- AlP [F-43m], Ge on Al's site at the intrinsic stacking fault on (111), charge +1, relative to its site in the bulk on the polar fault's lower-energy side: HSE06 on r2SCAN geometries (VASP) (remark: not checked against measurements; uncertain by about 0.005 eV from the potential step across the fault) E_site at d = 0.4 Å from the fault center (cation-face side, hexagonal layer) 0.055 eV, E_site (hexagonal stacking, 2.8 Å from the fault midplane toward the anion face) 0.074 eV, site energy at 3.6 Å from the fault center toward the cation face (cubic stacking) 0.018 eV
- interstitial hydrogen in amorphous indium gallium zinc oxide (In:Ga:Zn = 2:1:3), realization no. 1 of the 162-atom cell: HSE06 (relaxed in HSE06) (remark: a learned potential made the glass; not checked against measurements; the RPA puts such levels lower in energy) energy below the CB edge at which the formation energies of the most stable +1 site and the most stable -1 site cross (hydride only for charge -1) -1.03 eV, energy of the conduction band minimum relative to the (+1/-1) transition level, between each charge state's most favourable site -0.88 eV
- tricarbonyl(2,3-dimethylbutadiene)ruthenium adsorbed on hydroxylated monoclinic HfO2(-111), with 2.3 terminal OH and 2.3 bridging OH per nm², intact molecule, surface coverage 0.76 nm^-2: RPBE-D3//r2SCAN+rVV10 (remark: not checked against measurements) Ead (negative values indicate attraction to the surface) -0.69 eV
- (40-43) twin–matrix interface in MoP (structure type WC): PBEsol + Landauer transport (remark: the same calculation in r2SCAN missed its lab check on pure metals' clean boundaries) AR 2.04 fΩ m², mean electron reflection probability 58.1 %, area-normalised Landauer conductance, G/A 0.2843 ×10¹⁵ S/m²
- polar orthorhombic (Pca21) ZrO2 with Ba on 3.12% of the cation sites and compensating vacancies on 1.56% of the O sites, (001) film at 0% biaxial strain, one quasi-random Zr31BaO63 cell, uniform polarization reversal with the polar and spacer layers swapping roles: GGA-PBEsol (remark: not checked against measurements) energy barrier to polarisation reversal, ΔEb 51.7 meV per formula unit, E_reversed − E_initial (dopants fixed in place) 26.9 meV per formula unit, switched charge density along c divided by two (Ps) 49.2 μC cm⁻²
- Ru(0001) surface reaction step Al(CH3)2(s) + RuCl4(s) → Al(CH3)2Cl(s) + RuCl3(s), with (s) denoting an adsorbed surface species: rev-vdW-DF2 (remark: this method missed its lab check; only an estimate, as no saddle converged) activation energy Ea (reference: reactants adsorbed separately) 0.51 eV
- second transition state in the aqueous cleavage of the Si-O bond of Si(C(CH3)3)(OH)2-OSiH3 (a cluster model of a low-k film or a silane's monolayer) by OH⁻, 3 further explicit waters, etchant at 1 mol/L, associative path; at this point: Si-O breaks: B3LYP-D4/C-PCM distance between the central Si and the leaving O 2.208 Å, modulus of the imaginary frequency ωi 180 cm-1
- Si2H6 adsorbed on Si-terminated tetragonal MoSi2(112) precovered with 4.0 N(CH3)2 per nm², supercell area of 1.24 nm²: rev-vdW-DF2 longest Si-H bond length in the adsorbate 1.50 Å, d_Si–Si of the adsorbed species 2.35 Å
- bilayer of a-ZrO2 on top of a-Al2O3, O atom (bonded to 3 Al at 1.78 to 1.84 Å; 3.4 Å from the defect's centre; 4.6 Å into the amorphous Al2O3 from the interface) at an O vacancy (charge +2; 5.2 Å into the amorphous Al2O3 from the interface) in a stack: r2SCAN ΔSCF on HSE06 geometries (remark: atoms' shifts narrowly missed their lab check; one small model of the interface; includes a wider rearrangement of the stack) defect-induced shift in the O 1s binding energy of the same atom 1.74 eV
- bixbyite In2O3, O interstitial adjacent to a Si-on-In substitution, charge-state-specific ground-state geometry: DD-r2SCAN (remark: not checked against measurements) relaxation volume in charge state +1 with the Fermi level at the valence band maximum -3.9 Å³, relaxation volume in charge state +1 with the Fermi level at the conduction band minimum 1.8 Å³, (dE_f/dε_∥)_min over orientations, (001) biaxial strain, tension positive, q = +1, EF = E_VBM 17 meV/%, (dE_f/dε_∥)_max over orientations, (001) biaxial strain, tension positive, q = +1, EF = E_VBM 84 meV/%, strain sensitivity of the defect formation energy under [110] uniaxial tensile stress, signed minimum over orientations (q = +1, Fermi level at VBM) -39 meV/%, max ∂E_form/∂ε for [110] uniaxial stress, tension positive, maximum taken over orientations, charge state q = +1, εF = VBM 63 meV/%
- self-trapped holes (a peroxide at charge +2) in amorphous In-Ga-Zn oxide (In:Ga:Zn = 3:1:2), charge +2, as a peroxide ion, with O bonded to Zn at 2.04 Å, In at 2.15 Å, and O bonded to Zn at 2.00 Å, Zn at 2.04 Å, Zn at 2.28 Å: r²SCAN (remark: a learned potential made the glass; the holes would rather be in the valence band) O–O bond distance 1.492 Å, highest harmonic wavenumber of the defect with the host atoms frozen 854 cm-1, Bader charge averaged over those O atoms -0.70 e
- hydroxylated (0001) slab of wurtzite ZnO (bridging OH: 5.6 nm⁻²), surface Zn atom (bonded to 3 O, and to C of the adsorbate; 1.1 Å below the adsorbate-free surface's top heavy atom) beside reacted GaMe3 (split into C2H6Ga (on O) and CH3 (on Zn)), 0.92 nm⁻² coverage: r2SCAN on r2SCAN+rVV10 geometries (remark: the slab has an unscreened polarization field; other products may be lower) Bader effective charge of zinc in the ground state 1.11 e, Zn Bader charge (core-hole state, incl. hole charge) 1.69 e
- amorphous In-Ga-Zn-O (In:Ga:Zn = 3:1:1), In atom (bonded to 5 O at 2.03 to 2.31 Å), pristine, quenched model 1: r2SCAN with semicore states (remark: such values missed their lab check, which had only other elements; a learned potential made the glass) ¹¹⁵In NMR quadrupolar coupling parameter C_Q -245 MHz
- the reaction cyclo[C(CC)CCH(O)CCHCH]* → cyclo[CCCH(O)CCHCH]* + C2* on Mo(111): rev-vdW-DF2 (remark: this method missed its lab check; the saddle has no imaginary mode on a rigid slab; the barrier may be too low, as DFT didn't follow the whole path) forward activation barrier from the adsorbed reactant 0.95 eV
- antipolar orthorhombic (Pbca) ZrO2 with Ge on 12.5% of the cation sites, with the dopants filling adjacent cation planes in turn, normal to the polar phase's a axis, unstrained Zr28Ge4O64 supercell: HSE06 on r2SCAN+rVV10 geometries (remark: not checked against measurements) ΔE vs. Pca2_1 38.2 meV per formula unit
- aqueous-phase Si–O bond cleavage by H2O in the Si(OH)3-OGe(OH)3 model cluster for the oxide of SiGe, 3 additional explicit water molecules, pure water, associative mechanism: ωB97M-V/C-PCM//B3LYP-D4 (remark: this method missed its lab check; the change with temperature is unreliable) log₁₀(k_TST/s⁻¹) per bond (pure H₂O, 80 °C) -1.7, log₁₀(k_TST/s⁻¹) per bond (pure H₂O, 160 °C) -1.1
- reaction TiBr* → Ti* + Br* on Si-terminated TiSi(210) (axes b < c < a): optB88-vdW//rev-vdW-DF2 (remark: this method puts whole depositions too far uphill) energy of reaction with all species adsorbed separately 1.02 eV
- Cl-loss channel forming ZrFCl2⁻ in DEA to gaseous ZrFCl3: ωB97M-V//ωB97X-D3(BJ) (remark: not checked against measurements; a ground state's spin is unsure) thermodynamic energy threshold E_thr at 0 K 3.61 eV
- amorphous In-Ga-Zn-O (In:Ga:Zn = 1:3:6), O atom (bonded to 1 In and 3 Zn; 3.28 Å from the defect) at an O vacancy holding one H (charge +1; as H on metal; the missing O was bonded to 2 Ga and 1 Zn; nearest metals Ga at 1.8 Å, Zn at 2.3 Å, Ga at 2.3 Å, Zn at 3.1 Å and Ga at 3.1 Å): r²SCAN (remark: not checked against measurements; a learned potential made the glass; without the cell's charged background, about 0.2 eV higher per unit of positive charge; with the core hole its sign may differ) initial-state O 1s core-level shift (CLS) from the mean O binding energy in the defect-free film 0.29 eV, initial-state ΔBE(O 1s) vs. the same atom without the defect 0.16 eV
- gas-phase reaction Si(nPr)(OMe)3 → Si(OMe)3 + nPr: a collision-limit estimate on ωB97M-V//PBE0-D3(BJ) (remark: not checked against measurements) log10 of an upper bound on the high-pressure rate constant in s⁻¹ at 200 °C -23.8, log10 of an upper bound on the high-pressure rate constant in s⁻¹ at 300 °C -16.1, log10 of an upper bound on the high-pressure rate constant in s⁻¹ at 400 °C -10.7
- the gas-phase reaction HN(CH3)2 + cyclo[OSiH2OSiH2] → CH3N(CH3)SiH2OSiH2OH, second reactant: a molecular model of a siloxane ring of two Si; surface modeled: silica: transition-state theory with Eckart tunneling on PW6B95-D3(BJ)//ωB97X-D3(BJ) (remark: not checked against measurements; overstated, as the saddle lies below the reactants) decadic logarithm of the reaction rate constant in cm³ per molecule per second at 100 °C in the high-pressure limit -16.2, decadic logarithm of the reaction rate constant in cm³ per molecule per second at 200 °C in the high-pressure limit -15.8, decadic logarithm of the reaction rate constant in cm³ per molecule per second at 300 °C in the high-pressure limit -15.5, decadic logarithm of the reaction rate constant in cm³ per molecule per second at 400 °C in the high-pressure limit -15.3
- the reaction CCHCHCHCO* → CCHCCHCO* + H* on Co(0001): harmonic transition-state theory on optB88-vdW//rev-vdW-DF2 (remark: the same calculation in rev-vdW-DF2 missed its lab check on barriers) log10 k_fwd (s⁻¹) at 200 °C 7.7, log10 k_fwd (s⁻¹) at 300 °C 8.7, log10 k_fwd (s⁻¹) at 400 °C 9.4, log10 of the reverse reaction rate per site in s⁻¹ at unit coverages and 300 °C 8.5
- bare NiAl (110) substrate, N atom (bonded to N, and to Al and 2 Ni of the surface) of intact adsorbed N2O, 1.08 nm⁻² coverage: r2SCAN on r2SCAN+rVV10 geometries (remark: at best metastable, as a reacted form is lower) Bader effective charge of nitrogen in the ground state -0.93 e, N Bader charge (core-hole state, incl. hole charge) -0.99 e, gain in QTAIM electron population of the adsorbate due to the core hole (exaggerates the charge transfer) 0.78
- one Ir atom on free-standing monolayer 1H-MoS2 with one S vacancy in the upper face, at 6% biaxial tension: rev-vdW-DF2 on r2SCAN+rVV10 geometries (remark: not checked against measurements) out-of-plane diffusion barrier across the sheet from the top side, from the landing site 1.44 eV, energy barrier for penetration through the sheet from below, measured from the landing site 0.89 eV